Calculations on sigma-9 (114)[1-10] symmetric tilt grain boundary in bcc Mo containing Ru (on a Mo site at a distance of 1.5 Å from the grain boundary plane, 1 solute atom per 0.84 nm² of boundary) with r²SCAN (remark: this method missed its lab check) yield an E_seg relative to a substitutional site in bulk Mo (negative if bound) of -0.80 eV.